oxidation of the Si–Si bond in the silicon cluster model Si(SiH₃)(OH)F-SiH₃ by HO₂⁻ in aqueous solution, 3 more waters included explicitly, 1 mol dm⁻³ etchant, oxidation proceeds stepwise
functional: DLPNO-CCSD(T)/CBS//B3LYP-D4 plus ωB97M-V/SMD solvation
remark: this method missed its lab check; the change with temperature is unreliable
log10 of the Eyring rate per bond in s⁻¹ (80 °C, 1 mol/L of etchant): 5.1

InGaZnO₄ quenched into the amorphous state at 3 K ps⁻¹, O atom (bonded to 2 In and 1 Ga; 3.10 Å from the defect) at an O vacancy holding two H (charge 0; as two H on metals; the missing O was bonded to 3 Ga; nearest metals Ga at 1.6 Å, Ga at 2.1 Å, Ga at 2.8 Å, Ga at 2.9 Å and Zn at 3.3 Å)
functional: HSE06 on r2SCAN geometries
remark: such values missed their lab check; a learned potential made the glass; includes a lasting rearrangement of the glass
quadrupole coupling C_Q of ¹⁷O: -5.54 MHz

Si₂N₂O (amorphous), reaction Si-O + NH3 → Si-NH2 + H-O of one molecule with one Si-O bond, at one 1.67 Å bond picked for a low product, with the attacked Si bonded to 2 O and 2 N, and the leaving O to 2 Si at an angle of 89° to the bond, in the product
functional: r2SCAN+rVV10
remark: a learned potential made the glass; other bonds change too
Bader charge of the attacked Si: 3.15 e
Bader charge of the leaving O: -1.47 e
Bader charge of the molecule's N: -1.71 e
Bader charge of the transferred H: 0.64 e

Cu3Au-type NbIr₃, r²SCAN geometry
functional: r2SCAN meta-GGA
mean Fermi velocity: 7.95 ×10⁵ m/s

Si4O5N2 on Si(001), Si dangling bond (backed by three Si, a model of the Pb1 centre) near the interface, 1.0 Å into the Si from interface 2, total charge 0, reaction: Si-H + H′2 → Si-H′ + HH′
functional: HISS + transition-state theory with a kT/h prefactor
remark: one path at one site in one model; the same calculation in HSE06 missed its lab check
log10 of the zero-point-corrected forward rate per second (at 125 °C): -31.5
log10 of the zero-point-corrected forward rate per second (at 400 °C): -13.1
log10 of the zero-point-corrected reverse rate per second (at 125 °C): -31.5
log10 of the zero-point-corrected reverse rate per second (at 400 °C): -13.1

the aqueous oxidation of the Si-H bond of Si(OH)3-H by H2O2, 3 further explicit waters, etchant at 1 mol/L, multistep oxidation
functional: r2SCAN-D4/SMD//B3LYP-D4
remark: this method missed its lab check
Gibbs energy of the reactant complex relative to the separated reactants (25 °C): 11.0 kJ/mol
Gibbs energy of the first transition state relative to the separated reactants (Si-O forms and H transfer, 25 °C): 59.2 kJ/mol
Gibbs energy of the intermediate relative to the separated reactants (adduct, 25 °C): 59.0 kJ/mol
Gibbs energy of the second transition state relative to the separated reactants (H-O forms, Si-H breaks, O-O breaks and H transfer, 25 °C): 65.4 kJ/mol
Gibbs energy of the product complex relative to the separated reactants (25 °C): -438.9 kJ/mol

gas-phase dissociation AsH(OMe) → As(OMe) + H
functional: CCSD(T)//ωB97X-D3(BJ)
remark: not checked against measurements
bond dissociation energy at 0 K: 2.83 eV

interstitial oxygen in amorphous indium zinc oxide (In:Zn = 1:3), at a site where it rests at charge 0 as a peroxide ion, with O bonded to Zn at 1.95 Å, In at 2.21 Å, and O bonded to Zn at 1.95 Å, Zn at 2.06 Å, Fermi level at the conduction band minimum, against ½O2
functional: HISS
remark: a learned potential made the glass; not checked against measurements, and a related check on crystals missed; a single hole may be bound too weakly; one site in one model; includes a lasting rearrangement of the glass
formation energy (charge -1): 0.56 eV

an isolated pair of neutral Sn and Os atoms, lowest electronic state found, spin-unrestricted
functional: scalar-relativistic r2SCAN
net number of unpaired spins (1.1 Å apart): 0.00
net number of unpaired spins (1.2 Å apart): 0.00
net number of unpaired spins (1.3 Å apart): 0.00
net number of unpaired spins (1.4 Å apart): 0.00
net number of unpaired spins (1.5 Å apart): 0.00
net number of unpaired spins (1.6 Å apart): 2

gas-phase dissociative electron attachment e⁻ + CoCp(PH3) → CoCp⁻ + PH3
functional: ωB97M-V//ωB97X-D3(BJ)
remark: not checked against measurements; a structure keeps a stray imaginary mode
thermochemical threshold energy at 0 K: 0.77 eV

adsorbed layer of CN on Si-terminated TaSi₂(101̄2), slab area 1.53 × 10⁻¹⁴ cm² per cell
functional: rev-vdW-DF2
remark: the surface itself rearranges; may be far too high, as forms that rebuild the surface were set aside
work function (11.8 per nm²): 7.89 eV
mean Bader charge per adsorbate (11.8 per nm²): -1.43 e

surface reaction Al(N(CH₃)₂)2(ads) + Ti(CH₃)Cl₃(ads) → Al(N(CH₃)₂)2Cl(ads) + Ti(CH₃)Cl₂(ads) on Al-terminated γ-TiAl(110)
functional: harmonic transition-state theory on r2SCAN+rVV10//rev-vdW-DF2
remark: the same calculation in rev-vdW-DF2 missed its lab check on barriers; close to its periodic image, so may depend on the cell's size; a lower minimum lies just before the saddle; the slab's lower magnetic state isn't used
log10 of the forward rate constant in s⁻¹ (200 °C, per site at unit coverages): 6.6
log10 of the forward rate constant in s⁻¹ (300 °C, per site at unit coverages): 7.8
log10 of the forward rate constant in s⁻¹ (400 °C, per site at unit coverages): 8.6

low-cristobalite SiO₂(101) (single-silanol coverage: 4.9 nm⁻²), band of the Si-O stretch of OH bonded to Si (mixed with the bend of OH bonded to Si; motion of the slab's own bonds; 3 modes per cell) at the reacting site before the step Hf-O-H* + ZrCl4 → Hf-O-ZrCl3* + HCl (earlier: HfCl4 binds at O-H and loses Cl as HCl, then H2O replaces the grafted group's Cl with OH, releasing HCl (three times)), computational cell 1.6 nm² in area
functional: r2SCAN+rVV10
remark: not checked against measurements
infrared intensity (per cell, field normal to the surface): 310 km/mol

clean Si(001)-(2×1) surface, band of the Ge-H stretch of GeH bonded to three Si (one mode per cell) at the reacting site after the step SiH3CH3(g) → SiH2CH3* + H* (at neighbouring atoms of two dimers in one row (bare Ge and bare Ge)), computational cell 2.4 nm² in area
functional: r2SCAN+rVV10
remark: the product may have lower forms
mean length of the stretching bonds: 1.542 Å
Cartesian force constant between the bond's two atoms (along the bond): 14.8 eV/Å²

t-phase ZrO₂ (space group P42/nmc) with 18.8 cation% Si, 0 GPa, Zr₂₆Si₆O₆₄ quasirandom supercell, single configuration
functional: DFT-LDA
remark: not checked against measurements; the tetragonal cell is distorted, and is tetragonal only on average
mean optical permittivity: 5.17

gas-phase reaction FeCpI(CO)2 → FeI(CO)2 + Cp
functional: r2SCAN-D4//PBE0-D3(BJ)
remark: not checked against measurements; a ground state's spin is unsure
bond dissociation enthalpy at 298 K: 327.1 kJ/mol

amorphous Ga-Zn oxide (Ga:Zn = 1:2), Ga atom (neighbours O at 1.82, 1.82 and 1.88 Å; H at 1.64 Å; nearest metal Zn at 2.80 Å; 1.64 Å from the defect) at an O vacancy holding two H (charge 0; as two H on metals; the missing O was bonded to 2 Ga and 1 Zn; nearest metals Ga at 1.8 Å, Zn at 2.0 Å, Zn at 2.5 Å, Zn at 2.6 Å and Zn at 3.5 Å)
functional: r2SCAN ΔSCF
remark: not checked against measurements; a learned potential made the glass; includes a lasting rearrangement of the glass
core-level Ga 2p binding-energy shift (relative to its element's mean in the defect-free film): -0.17 eV

AuAl [P2₁/m], complex of one Al atom on an Au site and one Au vacancy, lattice parameter β = 92 deg
functional: RPBE
remark: the same calculation in r2SCAN missed its lab check on diffusion in compounds; a lower path may exist; the path runs obliquely to this direction
migration barrier (across (100)): 1.09 eV
activation energy of diffusion, formation plus migration (across (100), stoichiometric crystal at 300 °C): 2.29 eV
migration barrier counted from the lowest metastable state on its path (across (100)): 1.05 eV
migration barrier (across (001)): 1.09 eV
activation energy of diffusion, formation plus migration (across (001), stoichiometric crystal at 300 °C): 2.29 eV
migration barrier counted from the lowest metastable state on its path (across (001)): 1.05 eV

a-Ga-Zn-O (cation ratio Ga:Zn = 5:1), O atom (bonded to 1 Ga and 2 Zn; to 2 Ga and 2 Zn without the defect; 2.67 Å from the defect) at an O vacancy holding two H (charge +2; as one H on metal and a hydroxyl; the missing O was bonded to 2 Ga and 2 Zn; nearest metals Ga at 1.8 Å, Zn at 2.2 Å, Ga at 2.3 Å, Zn at 2.5 Å and Ga at 3.2 Å)
functional: r2SCAN meta-GGA
remark: not checked against measurements; a learned potential made the glass; without the cell's charged background, about 0.2 eV higher per unit of positive charge; with the core hole its sign may differ
initial-state O 1s binding-energy shift (relative to its element's mean in the defect-free film): -0.70 eV
initial-state O 1s binding-energy shift (relative to the same atom without the defect): -0.16 eV

a-In-Ga-O (cation ratio In:Ga = 1:2), O atom (bonded to 2 In and 1 Ga; 3.79 Å from the defect) at interstitial H (charge +1; as a hydroxyl; nearest metals Ga at 2.3 Å, In at 2.5 Å, In at 2.5 Å, Ga at 2.7 Å and Ga at 2.9 Å)
functional: r2SCAN meta-GGA
remark: not checked against measurements; a learned potential made the glass; without the cell's charged background, about 0.2 eV higher per unit of positive charge; with the core hole its sign may differ
initial-state O 1s binding-energy shift (relative to its element's mean in the defect-free film): 0.30 eV
initial-state O 1s binding-energy shift (relative to the same atom without the defect): 0.14 eV

aqueous conversion of [Ga(C2H8N2)2(H2O)2]³⁺ (octahedral, singlet, ligand bound by 4 amine N) to [Ga(C2H8N2)(C2H9N2)(OH)(H2O)2]³⁺ (octahedral, singlet, ligand bound by 3 amine N, protonated at amine N), balanced by liquid water; ligand, in any protonation state: ethylenediamine
functional: PBE0-D3(BJ)/SMD//B3LYP-D4 with no outer waters
remark: not checked against measurements
standard Gibbs energy change at 25 °C: 16.5 kJ/mol

amorphous Al₂O₃ with 7.2 OH/nm², reaction Ru(cymene)(chd) → Ru(cymene)* + chd (Ru(cymene)(chd) = (1,3-cyclohexadiene)(p-cymene)ruthenium), cell footprint 1.11 nm², gas pressure set to 10 Pa
functional: transition-state theory on optB88-vdW//r2SCAN+rVV10
remark: r2SCAN+rVV10 missed its lab check on sticking probabilities; a lower path may exist; crowded by its periodic images; includes a surface proton's move; one patch of a glass that a learned potential made; other bonds change too; the adsorbed product is no minimum; the products lie above the transition state; the saddle may be that of another motion; the slab has a lower form; with estimated vibrations
log10 of the net rate per site in s⁻¹, ignoring competing reactions (150 °C): -28.3
log10 of the net rate per site in s⁻¹, ignoring competing reactions (250 °C): -21.4
log10 of the net rate per site in s⁻¹, ignoring competing reactions (350 °C): -17.9
log10 of the net rate per site in s⁻¹, ignoring competing reactions (450 °C): -15.5

gas-phase reaction Al(CH3CH(CH3)O)(CH3)2 + HOSiH2OSiH2OH → Al(OSiH2OSiH2OH)(CH3)2 + CH3CH(CH3)OH, path: proton relay through the neighboring OH; second reactant: a molecular model of a pair of neighbouring silanols; surface modeled: silica
functional: transition-state theory with Eckart tunneling on r2SCAN-D4//ωB97X-D3(BJ)
remark: not checked against measurements; in ωB97M-V at 300 °C it's limited by collisions, so only an upper bound; the direct proton transfer may be lower; overstated, as the saddle lies below the reactants
log10 of the rate constant in cm³ molecule⁻¹ s⁻¹ (100 °C, high-pressure limit): -9.5
log10 of the rate constant in cm³ molecule⁻¹ s⁻¹ (200 °C, high-pressure limit): -9.5
log10 of the rate constant in cm³ molecule⁻¹ s⁻¹ (300 °C, high-pressure limit): -9.4
log10 of the rate constant in cm³ molecule⁻¹ s⁻¹ (400 °C, high-pressure limit): -9.6

CCHCHCHC* + O* → CCHCHCC* + OH* step on the (101̄5) surface of Ru
functional: optB88-vdW//rev-vdW-DF2
remark: the same calculation in rev-vdW-DF2 missed its lab check
activation barrier from the separately adsorbed reactants: 1.87 eV

CH₃N(CH₃)CH₂C(CH₂)O(ads) → CH₃N(CH₃)CHC(CH₂)O(ads) + H(ads) on Ni-terminated δ-Ni₂Si(100) (axes b < a < c)
functional: rev-vdW-DF2
C-H distance in the transition state (breaking bond): 1.44 Å
magnitude of the transition state's imaginary frequency (rigid slab): 468 cm-1
net Bader charge on the adsorbate in the transition state: -0.30 e
zero-point correction to the forward barrier: -0.22 eV

Os–Br bond scission on electron attachment to gas-phase OsBr giving Os⁻ and neutral Br
functional: CCSD(T)//ωB97X-D3(BJ)
remark: not checked against measurements; includes a large, rough spin-orbit shift
thermochemical threshold energy at 0 K: 1.92 eV

clean Cu(111), reaction HfCp(NMe2)3 → C11H22HfN3* + H* (by C-H scission; HfCp(NMe2)3 = (cyclopentadienyl)tris(dimethylamido)hafnium) at a full inhibitor layer of CF3COOH (bound by CF3COOH → C2O2F3* + ½ H2; 6.1 per nm²), less one molecule per cell,, 1.48 nm² of surface per supercell
functional: r2SCAN+rVV10
remark: an unconfirmed saddle; the inhibitors move aside, over an unknown barrier
Bader charge of the reacting Cu atom at the transition state: 0.03 e
Bader charge of the reacting C atom at the transition state: 0.61 e
Bader charge of the reacting H atom at the transition state: -0.15 e

Ti-doped polar orthorhombic Hf₀.₅Zr₀.₅O₂ (Pca2₁) with Ti on 6.25% of cation sites, (001) film, equibiaxial strain +3%, one SQS realization, cell contents Hf₁₅Zr₁₅Ti₂O₆₄
functional: r2SCAN+rVV10
remark: not checked against measurements
lattice constant a: 5.400 Å
lattice constant b: 5.169 Å
lattice constant c: 4.981 Å

SiO₂ on the {0001} faces of 4H-SiC (structural model 3), mean line of the regular Si atoms inside the amorphous SiO2 in a stack
functional: r2SCAN ΔSCF on HSE06 geometries
remark: one small model of the interface; includes this model's interface dipole
core-level Si 2p binding energy (from the valence band maximum of 4H-SiC, calibrated to one measured line): 102.54 eV

OH⁻ + Nb(OH) fragmentation channel in DEA to gaseous Nb(OH)₂
functional: B2GP-PLYP-D3(BJ)//ωB97X-D3(BJ)
remark: not checked against measurements
thermochemical threshold energy at 0 K: 3.93 eV

monoclinic HfO2 [P21/c], Si on O's site, on the 4e site with 3 Hf + 1 O neighbours at a mean 2.19 Å
functional: HSE06 hybrid DFT
remark: a further charge may be stable
highest stable charge: 6 e

Sr-substituted m-phase Hf₀.₅Zr₀.₅O₂ (P21/c) with a Sr cation fraction of 3.12% and a compensating O-vacancy fraction of 1.56%, +1% biaxial strain relative to the polar phase's (111) plane, lowest-energy orientation for this phase, one Zr₁₆Hf₁₅SrO₆₃ SQS cell
functional: DFT-LDA
remark: not checked against measurements
shortest edge of the pseudocubic cell: 4.896 Å
middle edge of the pseudocubic cell: 5.046 Å
longest edge of the pseudocubic cell: 5.266 Å